{"compound": "AlNbO4", "space_group": "Pbcn, No. 60", "system": "Sn_Al, site fraction 1/8", "method": "GGA-PBEsol", "remark": "doubtful: the moment doesn't fit the electron count, so bands are partly filled on this k-mesh", "net spin magnetisation per cell [μ_B]": 0.673, "maximum spin magnetic moment on a single atom [μ_B]": 0.108}
{"compound": "Mg5ZnO6", "space_group": "C2/m, No. 12", "system": "Au_Mg (site 3 of 3), doped with 10% gold", "method": "GGA-PBE", "net spin magnetisation per cell [μ_B]": 1, "maximum spin magnetic moment on a single atom [μ_B]": 0.437}
{"compound": "Mg6SnZnO8", "space_group": "C2/m", "system": "Al substituting for Mg (site 1 of 3), 8.33% Al", "method": "PBE+D3", "remark": "doubtful: the moment doesn't fit the electron count, so bands are partly filled on this k-mesh", "theoretical largest spacing between adjacent energy levels near the Fermi level [eV]": 1.272, "theoretical gap between the highest occupied and lowest unoccupied levels [eV]": 0.000}
{"compound": "TaNbAl6", "space_group": "C2/m", "system": "(010) surface, 5.7 Å film", "method": "MACE-MPA-0 (machine-learned potential)", "surface energy [J/m²]": 2.0}